DFT results

Formula  Space group  System  Method  Remark  Substitution energy [eV]
Mg₂AgCuSb₂  R3m, #160  Zn(Cu) defect, 1 in 4  PET-OMat-S (machine-learned potential)  -  0.6
layered hexagonal aluminum nitride  -  O(N) defect, 1 in 24  DFT (PBEsol)  -  0.3
Ti4GaAlC2  P-6m2  Si substituting for C, 1 in 8  DFT (PBEsol)  -  3.5
MgY₂C₂  P6̄m2, #187  Au(Mg) defect, 1 in 7  DFT (PBEsol)  -  0.4
Ti₂TaWN₄  P3m1, #156  O(N) defect (next to 3 Ti and 3 W), 1 in 16  WC  doubtful: it includes the strain energy of another functional's geometry  -0.3
MgZn₂O₃  R3, #146  In(Zn) defect (site 2 of 2), 1 in 8  DFT (LDA)  doubtful: it includes the strain energy of another functional's geometry  1.1
TiGe3Si2N8  Pm  C substituting for N (site 2 of 8), 1 in 24  DFT (PBEsol)  -  3.6
SnSi₄C₅  P3m1, #156  Ge(Si) defect (site 3 of 4), 1 in 12  MACE-MPA-0 (machine-learned potential)  -  1.2
A15 Mo₃Ga  -  Ge(Ga) defect, 1 in 8  PET-MAD-S 1.6 (machine-learned potential)  -  0.2
CuNiS₂  P3m1, #156  Pt(Ni) defect (site 3 of 3), 1 in 9  DFT (r2SCAN)  doubtful: it includes the strain energy of another functional's geometry  0.4
ZrSiC₂  P3m1, #156  Ta(Zr) defect (site 1 of 2), 1 in 8  DFT (LDA)  doubtful: it includes the strain energy of another functional's geometry  0.2
HfZrN  Pmn2₁, #31  Ta(Zr) defect, 1 in 8  PET-MAD-S 1.6 (machine-learned potential)  -  0.6
Sn₃S₂Se₄  P3m1, #156  Cl(Se) defect (site 4 of 4), 1 in 16  PET-OMAD-S+D3(BJ) (machine-learned potential)  -  -1.0
Ga₄Te₃Se  P3m1, #156  Bi(Se) defect, 1 in 4  DFT (r2SCAN)  doubtful: it includes the strain energy of another functional's geometry  1.7
MoS2  -  W substituting for Mo in a sheet, 1 in 12  PET-OMat-S (machine-learned potential)  -  0.2
wolframite-type manganese molybdate  P2/c, #13  Fe(Mn) defect, 1 in 4  DFT (PBE)  not the ground state; doubtful: it includes the strain energy of another functional's geometry  1.3
Mg3S2Se  P-3m1  Te substituting for Se, 1 in 4  RPBE  doubtful: it includes the strain energy of another functional's geometry  1.2
Hf₃Zr₂Se₁₀  P3̄m1, #164  P(Se) defect (site 1 of 5), 1 in 30  PET-OMat-S+D3(BJ) (machine-learned potential)  -  1.9
La₃Al₁₁  C2/m, #12  Sc(La) defect (site 2 of 2), 1 in 6  DFT (PBE)  doubtful: it includes the strain energy of another functional's geometry  0.8
Zn₅S₄Se  I4̄, #82  Ga(Zn) defect (next to 4 S), 1 in 15  DFT (r2SCAN)  doubtful: it includes the strain energy of another functional's geometry  1.9
AgInS2  Fdd2  Pb substituting for Ag, under -1% of biaxial strain in the (110) plane, 1 in 8  DFT (PBEsol)  -  0.9
Mg3Pt2Al  Fd-3m  Au substituting for Pt, 1 in 8  DFT (PBEsol)  -  0.9
Ba₂ZrTiO₆  P4mm, #99  N(O) defect (next to 1 Ti), 1 in 24  DFT (PBEsol)  -  5.3
MgCdZn6O8  Cm  N substituting for O (site 2 of 6), 1 in 16  DFT (PBEsol)  -  4.7
Si₃CGe₂  Cm, #8  B(C) defect (site 1 of 2), 1 in 6  DFT (PBEsol)  -  -0.6
CdCuGe  Ima2, #46  Bi(Ge) defect, 1 in 8  DFT (PBEsol)  -  0.2
InGaN₂  Cm, #8  Sn(Ga) defect (site 2 of 3), 1 in 9  PBEsol+D3(BJ)  doubtful: it includes the strain energy of another functional's geometry  1.7
HfFe₂  Fd3̄m, #227  Zr(Hf) defect, 1 in 8  DFT (PBEsol)  -  0.2
GaAlNAs  R3m, #160  Hg(Al) defect, 1 in 7  WC  doubtful: it includes the strain energy of another functional's geometry  0.3
Cd₂SeTe  P3m1, #156  Sb(Se) defect (site 3 of 3), 1 in 9  SevenNet-0 (machine-learned potential)  -  1.1
hafnium oxide (HfO₂)  P4₂/nmc, #137  F(O) defect, 1 in 16  DFT (r2SCAN)  doubtful  2.4
Na3N  P6/mmm  O substituting for N, 1 in 8  DFT (PBEsol)  -  -4.1